| crystal | space group | system | method | remark | result |
|---|---|---|---|---|---|
| F on O's site in amorphous In-Zn oxide (In:Zn = 5:1) | - | mean over 3 sites with 2 In + 1 Zn around the defect's anion, Fermi level at the conduction band minimum, against ½F2 and ½O2 | HSE06 | a learned potential made the glass; not checked against measurements; some sites trap no further electrons | formation energy (charge +1) -1.86 eV |
| amorphous In-Ga-Zn oxide (In:Ga:Zn = 4:2:3) | - | Ga atom (bonded to 3 O and 1 H; to 4 O without the defect; 1.42 Å from the defect) at an O vacancy holding one H (charge -1; as H on metal; the missing O was bonded to 1 In, 1 Ga and 1 Zn; nearest metals Ga at 1.4 Å, In at 1.8 Å, Zn at 2.2 Å, In at 3.2 Å and Zn at 3.3 Å) | HSE06 on r2SCAN geometries | such values missed their lab check; a learned potential made the glass; it may ionize in a larger cell; metals trap two of the electrons, and in HSE06 such forms are almost never as stable as charge +1 | quadrupole coupling C_Q of ⁷¹Ga -13.8 MHz |
| gas-phase reaction BMe(OMe)2 → BMe(OMe) + OMe | - | - | r2SCAN-D4//PBE0-D3(BJ) | not checked against measurements | bond dissociation enthalpy at 298 K 524.1 kJ/mol |
| bare Mo(110) surface | - | reaction MoCl5 → MoCl4* + Cl* at a full inhibitor layer of butanal (bound by butanal → C4H7O* + ½ H2; 5.9 per nm²), less one molecule per cell,, surface cell area 1.54 nm², p = 10 Pa | transition-state theory on optB88-vdW//r2SCAN+rVV10 | not checked against measurements; each molecule is taken to wait as the bound ion; from a constrained structure, not a true saddle; the adsorbed precursor is ionized, so this holds only at about one per cell; the inhibitors move aside, over an unknown barrier; the top may be a constrained point on the way into the layer; with estimated vibrations | Arrhenius activation energy of the reaction from the adsorbed state (400 °C) 1.46 eV; log10 of the rate constant of the reaction from the adsorbed state in s⁻¹ (400 °C) 1.4; log10 of the forward rate per site in s⁻¹, ignoring the reverse reaction (400 °C) 0.0 |
| diamond cubic silicon | Fd-3m | Pd–H defect pair (Pd_Si–H_i), charge +1, Cs symmetry, local vibrational mode: the highest of 2, mainly a stretch of Pd-H | r²SCAN | - | harmonic wavenumber 1550 cm-1; harmonic wavenumber (64-site cell, one k-point) 1487 cm-1; harmonic wavenumber (D in place of the defect's H) 1101 cm-1 |
| breaking of the Al-N bond in a cluster model of AlN, Al(OH)2(H2O)-NHAl(OH)2(H2O), on reaction with NH3 in the aqueous phase | - | plus 3 explicit H2O, etchant conc. 1 M, route beginning with attachment of the incoming group to the metal | ωB97M-V/C-PCM//B3LYP-D4 | this method missed its lab check; includes the metal's uptake of water; the metal may hold too few waters; forms with a further bridge, which can be much lower, were left out | Gibbs energy of the reactant complex relative to the separated reactants (25 °C) -27.3 kJ/mol; Gibbs energy of the first transition state relative to the separated reactants (Al-N forms, 25 °C) 10.6 kJ/mol; Gibbs energy of the intermediate relative to the separated reactants (with the bond whole and a new group other than water on the metal, 25 °C) -9.6 kJ/mol; Gibbs energy of the second transition state relative to the separated reactants (Al-N breaks, 25 °C) 37.6 kJ/mol; Gibbs energy of the product complex relative to the separated reactants (25 °C) -46.6 kJ/mol |
| amorphous oxide with a metal composition of In:Ga:Zn = 2:1:1 | - | In atom (bonded to 6 O; 3.68 Å from the defect) at interstitial H (charge +1; as a hydroxyl; nearest metals Zn at 2.5 Å, In at 2.5 Å, In at 2.6 Å, Ga at 2.7 Å and In at 3.1 Å) | r²SCAN | not checked against measurements; a learned potential made the glass; without the cell's charged background, about 0.2 eV higher per unit of positive charge; with the core hole its sign may differ | initial-state In 1s binding-energy shift (relative to its element's mean in the defect-free film) 0.11 eV; initial-state In 1s binding-energy shift (relative to the same atom without the defect) 0.00 eV |
| amorphous In-Ga-O with In:Ga = 1:1 | - | O atom (bonded to 2 In and 1 Ga at 1.80 to 2.22 Å), melt-quench model no. 4, without defects | LAK on r2SCAN geometries | such values missed their lab check; a learned potential made the glass | quadrupole coupling C_Q of ¹⁷O 4.46 MHz |
| reaction SiHI* → SiI* + H* on Si-terminated ZrSi2(021) (axes c < a < b) | - | - | harmonic transition-state theory on RPBE//rev-vdW-DF2 | - | log10 of the forward rate constant in s⁻¹ (200 °C) 10.9; log10 of the forward rate constant in s⁻¹ (300 °C) 11.2; log10 of the forward rate constant in s⁻¹ (400 °C) 11.5; log10 of the backward rate constant in s⁻¹ (300 °C, per site at unit coverages) 5.4 |
| a free-standing (-111) film of 5 cation layers cut from monoclinic (P21/c) Hf0.5Zr0.5O2 | - | Hf and Zr in alternate planes, with 1 HF taken up on each face per 44 Å² cell | one-shot HSE06 on r2SCAN+rVV10 orbitals and geometries | not checked against measurements | surface energy (mean of both faces, relative to the crystal and free HF at 0 K) 0.44 J/m²; energy relative to the bulk monoclinic (P21/c) phase and free HF at 0 K 119.8 meV per cation; energy change from the bare film (per HF taken up, negative if favorable) -1.772 eV |
| a-SiO2 slab carrying 1.4 free OH per nm² of surface | - | etch step (*O)3Si(OH) + HCl(g) → (*O)3SiCl + H2O(g) (HCl replacing OH), initial d(Si-O) = 1.62, 1.63, 1.65, 1.66 Å at the reacting Si, 1.62 Å bond broken, cell area 1.45 nm² | HSE06-D3(BJ)//r2SCAN+rVV10 with a ωB97M-V cluster correction | not checked against measurements; one patch of a glass that a learned potential made; one site of one small amorphous model; the surface is metastable, as it has a lower form | adsorption energy before reaction (negative if bound) -0.36 eV; reaction energy (from the separated reactants to the separated products) 0.13 eV; reaction energy (from the separated reactants to the adsorbed products, before desorption) 0.07 eV; desorption energy of the gaseous product 0.06 eV |
| N-doped 4H-SiC (P6₃mc, 1.56% of C sites substituted, 7.6×10²⁰ cm⁻³) | - | r2SCAN cell dimensions of the dopant-free crystal, periodic neutral dopants, k site 4-fold coordinated by Si, local point group 3m, spin-orbit effects excluded | HSE06 on r2SCAN geometries | not checked against measurements; another form is close in energy, and other methods may prefer it | band velocity relative to the undoped band's (corrected for the array's band folding, at the Fermi surface) 1.01; spectral weight kept by the unfolded band (at the Fermi surface) 96 %; share of the band on N (at the Fermi surface) 3.6 %; share of the band on the replaced atom before doping (at the Fermi surface) 0.7 % |
| monoclinic hafnium oxide | P2_1/c | Hf-site Cr (CrHf), μ_tot(q = 0) = 2 μB, μ_tot(q = -1) = 3 μB | HISS | the host also self-traps holes; such barriers missed their lab check, and real ones can be far lower | classical capture barrier from the configuration-coordinate curves (hole capture at charge -1) 0.07 eV; Marcus capture barrier (hole capture at charge -1) 0.03 eV |
| formation of IrH(CH2CHCH2)(NH2)(CO)3 from Ir(CH2CHCH2)(CO)3 and NH3 by gas-phase oxidative addition | - | - | transition-state theory with Eckart tunneling on r2SCAN-D4//ωB97X-D3(BJ) | the same calculation in ωB97M-V missed its lab check on rates; may be far slower at low pressure | log10 of the rate constant in cm³ molecule⁻¹ s⁻¹ (100 °C, high-pressure limit) -36.9; log10 of the rate constant in cm³ molecule⁻¹ s⁻¹ (200 °C, high-pressure limit) -31.9; log10 of the rate constant in cm³ molecule⁻¹ s⁻¹ (300 °C, high-pressure limit) -28.6; log10 of the rate constant in cm³ molecule⁻¹ s⁻¹ (400 °C, high-pressure limit) -26.2 |
| gas-phase dissociative electron attachment e⁻ + SiF3(dmp) → SiF2(dmp)⁻ (rearranged) + F | - | dmp: 3-dimethylaminopropyl | r2SCAN-D4//ωB97X-D3(BJ) | not checked against measurements | thermochemical threshold energy at 0 K 5.60 eV |
| bare W(110) surface | - | reaction [C2H3O2]* + MoOCl4 → Cl* + [C2H3O2]MoOCl3* at a full inhibitor layer of acetic acid (bound by AcOH → C2H3O2* + ½ H2; 7.4 per nm²), surface cell area 1.48 nm², p = 10 Pa | transition-state theory on r2SCAN+rVV10 | not checked against measurements; each molecule is taken to wait as the bound ion; from a constrained structure, not a true saddle; its electronic state is in doubt; the adsorbed precursor is ionized, so this holds only at about one per cell; the final products' energy is unknown; with estimated vibrations | log10 of the net rate per site in s⁻¹, ignoring competing reactions (250 °C) -28.7; log10 of the net rate per site in s⁻¹, ignoring competing reactions (400 °C) -19.7; log10 of the net rate per site in s⁻¹, ignoring competing reactions (550 °C) -14.1 |
| Si dangling bond (backed by two N and one O) with added Br near the interface of SiO2 on Si3N4 | - | at a depth of 0.7 Å in amorphous Si3N4 from interface 2 | HSE06 | one site in one model; its depth differs with its charge; the site was built around H, so may be tight; a lower structure may be missing; not checked against measurements | binding energy (positive if bound) relative to a free Br atom (Fermi level at the VBM of amorphous Si3N4) 1.12 eV |
| the gas-phase dissociation SnO⁻ → Sn⁻ + O | - | - | ωB97M-V//ωB97X-D3(BJ) | not checked against measurements | dissociation energy at 0 K 4.78 eV |
| NH2/NH-terminated amorphous Si3N4 (4.3 NH2/nm², 4.3 NH/nm²) | - | reaction Ru(chd)(CO)3 → Ru(chd)(CO)2* + CO (Ru(chd)(CO)3 = tricarbonyl(1,3-cyclohexadiene)ruthenium) at a full inhibitor layer of acetic acid (bound by AcOH + NH2* → C2H3O2* + NH3; 4.3 per nm²), less one molecule per cell,, 1.16 nm² supercell | ωB97M-V//r2SCAN+rVV10 | not checked against measurements; an unconfirmed saddle; its edge-sharing tetrahedra may be unusually reactive; one patch of a glass that a learned potential made; the slab has a lower form | transition-state energy (relative to the separated reactants) 0.61 eV; activation barrier (from the adsorbed state) 1.51 eV; shift of the transition-state energy by the inhibitor (inhibited less uninhibited surface, each at its best site) -0.15 eV |
| the gas-phase dissociative electron attachment e⁻ + SiH2MeCl → SiHMeCl + H⁻ | - | - | r2SCAN-D4//ωB97X-D3(BJ) | not checked against measurements | thermochemical threshold energy at 0 K 3.05 eV |
| vacancy-compensated Gd-doped Pca2₁ Hf0.5Zr0.5O2, Gd on 6.25% of cation sites and vacancies on 1.56% of O sites | - | no applied stress, Hf15Zr15Gd2O63 quasirandom supercell (one configuration), homogeneous reversal via polar-spacer layer interchange | r2SCAN+rVV10 | this method missed its lab check; real films switch at far lower fields | intrinsic coercive field from the path's steepest slope (forward) 10.6 MV/cm; intrinsic coercive field from the path's steepest slope (backward) 7.9 MV/cm |
| CCHC(CHC)CHC* dissociation into CCHCCHC* and CHC* on Ni(111) | - | - | rev-vdW-DF2 | - | C-C distance in the transition state (breaking bond) 1.98 Å; magnitude of the transition state's imaginary frequency (rigid slab) 418 cm-1; net Bader charge on the adsorbate in the transition state -1.54 e; zero-point correction to the forward barrier -0.10 eV |
| adsorbed tungsten atom on freestanding single-layer WSe2 (2H phase) under a biaxial tensile strain of 2% | - | - | HSE06 | the same atoms are lower as another defect; not checked against measurements | binding energy of the free neutral atom to the sheet (positive if bound) 1.66 eV |
| amorphous InGaZnO4 of low density (5.53 g/cm³) | - | Ga atom (bonded to 4 O; 2.52 Å from the defect) at an O vacancy holding two H (charge 0; as two H on metals; the missing O was bonded to 1 In and 2 Ga; nearest metals Ga at 1.6 Å, In at 2.2 Å, Ga at 2.5 Å, Zn at 2.9 Å and Ga at 3.6 Å) | HSE06 on r2SCAN geometries | such values missed their lab check; a learned potential made the glass | quadrupole coupling C_Q of ⁷¹Ga 18.7 MHz |
| gamma-indium monoselenide | - | Ti in an interstitial position (Ti_i) | r2SCAN+rVV10 | - | Bader charge of the Ti atom (defect charge +2) 1.40 e; Bader charge of the Ti atom (defect charge +1) 1.23 e |
| gas-phase reaction Pb(OMe)4 → PbH(OMe)3 + HCHO | - | - | CCSD(T)//PBE0-D3(BJ) | not checked against measurements | reaction enthalpy at 298 K 51.4 kJ/mol |
| CH3-covered N/Ti-terminated TiN(100) | - | surface cell area 1.07 nm² | RPBE//rev-vdW-DF2 | not checked against measurements; the surface itself rearranges; a forced packing, past saturation | mean adsorption energy per adsorbate (negative if bound) (11.2 per nm²) -0.48 eV; mean adsorption energy per adsorbate (negative if bound) (12.1 per nm²) 0.09 eV |
| SnO2 (P42/mnm) with H on 1.04% of the O sites (5.7×10²⁰ cm⁻³) | - | periodic array of neutral dopants, at the undoped r2SCAN lattice, no spin-orbit coupling | r²SCAN | not checked against measurements | Fermi level above the conduction band edge (undoped host with as many electrons in rigid bands) 0.899 eV; density of states at the Fermi level (undoped host with as many electrons in rigid bands) 1.2e+21 per eV per cm³ |
| wz-AlN | - | (0001) film, ε_xx = ε_yy = -1% | LDA | the same calculation in r2SCAN+rVV10 missed its lab check | electromechanical coupling kt² 6.1 % |
| the aqueous cleavage of the Si-N bond of SiF3-NHSi(OH)3 (a cluster model of silicon nitride) by HF | - | 3 further explicit waters, etchant at 1 mol/L, associative path | PBE0-D3(BJ)/SMD//B3LYP-D4 | this method missed its lab check | Gibbs energy of the third intermediate relative to the separated reactants (adduct, 25 °C) -42.2 kJ/mol; Gibbs energy of the fourth transition state relative to the separated reactants (Si-N breaks, 25 °C) -14.1 kJ/mol; Gibbs energy of the product complex relative to the separated reactants (25 °C) -67.1 kJ/mol |
| adsorbate-free AlN(10-10) | - | reaction Zn (adatom) + Al (top layer) → Zn (top layer) + Al (adatom) (an adatom's exchange into the top layer), 1.23 nm² surface cell | transition-state theory on HSE06-D3(BJ)//r2SCAN+rVV10 | not checked against measurements | log10 of the rate constant of crossing the barrier in s⁻¹ (1100 °C) 4.5; log10 of the rate constant of crossing the barrier in s⁻¹ (1350 °C) 5.8; log10 of the rate constant of crossing the barrier in s⁻¹ (1600 °C) 6.8 |
| ZnO | P63mc | I1 stacking fault on (0001), with 2×10²⁰ free holes per cm³ | r²SCAN | - | expansion normal to the fault 0.01 Å |